Simulation summary

Crystal, Symmetry, Functional, Reciprocal of the direction-averaged inverse hole effective mass [m0]
monoclinic As2Se3, No. 14, vdW-DF, 0.507